First-principles data

At the MACE-MPA-0 (machine-learned potential) level, a two-dimensional crystal of InBiPI shows a mean in-plane Young's modulus of the sheet of 21.74 N/m.

At the PET-OMat-S (machine-learned potential) level, a two-dimensional crystal of ReSSe shows a mean in-plane Young's modulus of the sheet of 45.37 N/m.

According to MS2, a two-dimensional crystal of BN (boron nitride) has a mean in-plane Young's modulus of the sheet of 290.9 N/m.

According to PBEsol, a two-dimensional crystal of Bi₂Te₃ (bismuth telluride) has a mean in-plane Young's modulus of the sheet of 51.85 N/m.

At the MACE-MPA-0 (machine-learned potential) level, a two-dimensional crystal of NbS₂ (niobium disulfide) shows a mean in-plane Young's modulus of the sheet of 81.38 N/m.

At the PBE level, a two-dimensional crystal of GeSc₂Te₄ shows a mean in-plane Young's modulus of the sheet of 83.29 N/m.

According to PET-OMat-S (machine-learned potential), a sheet of NbTe2 has a mean in-plane Young's modulus of the sheet of 28.96 N/m.

At the PBE level, a two-dimensional crystal of WTe₂ (tungsten ditelluride) shows a mean in-plane Young's modulus of the sheet of 87.29 N/m.

At the PBEsol level, a two-dimensional crystal of MoTe₂ (molybdenum ditelluride) shows a mean in-plane Young's modulus of the sheet of 88.19 N/m.

At the PET-OMat-S (machine-learned potential) level, a two-dimensional crystal of CdBr₂ (cadmium bromide) shows a mean in-plane Young's modulus of the sheet of 21.63 N/m.

According to PET-MAD-S 1.6 (machine-learned potential), a sheet of PbSe has a mean in-plane Young's modulus of the sheet of 41.25 N/m.

According to LDA, a two-dimensional crystal of GeBi₂S₄ has a mean in-plane Young's modulus of the sheet of 81.43 N/m.

At the PBEsol level, a two-dimensional crystal of GeSe (germanium selenide) shows a mean in-plane Young's modulus of the sheet of 47.38 N/m.

According to PBEsol, a two-dimensional crystal of GeBi₂SeTe₃ has a mean in-plane Young's modulus of the sheet of 87.28 N/m.

According to PET-MAD-S 1.6 (machine-learned potential), a two-dimensional crystal of HfSe₂ (hafnium diselenide) has a mean in-plane Young's modulus of the sheet of 62.62 N/m.

According to PBEsol, a two-dimensional crystal of GaN (gallium nitride) has a mean in-plane Young's modulus of the sheet of 111.8 N/m.

According to PBE, a sheet of InBr has a mean in-plane Young's modulus of the sheet of 11.93 N/m.

According to r2SCAN, a two-dimensional crystal of TiSeTe has a mean in-plane Young's modulus of the sheet of 61.17 N/m.

At the PBEsol level, a two-dimensional crystal of SnSSe shows a mean in-plane Young's modulus of the sheet of 64.77 N/m.

At the SevenNet-l3i5 (machine-learned potential) level, a sheet of FeClBr shows a mean in-plane Young's modulus of the sheet of 31.22 N/m.

At the PBEsol level, a two-dimensional crystal of ordered In₀.₅Ga₀.₅Se shows a mean in-plane Young's modulus of the sheet of 58.50 N/m.

According to r2SCAN, a two-dimensional crystal of ordered ZrS₁.₅Se₀.₅ has a mean in-plane Young's modulus of the sheet of 74.96 N/m.

At the PBE level, a sheet of SnS2 shows a mean in-plane Young's modulus of the sheet of 65.91 N/m.

According to PET-OMAD-S (machine-learned potential), a two-dimensional crystal of ordered W₀.₅Mo₀.₅Te₂ has a mean in-plane Young's modulus of the sheet of 87.37 N/m.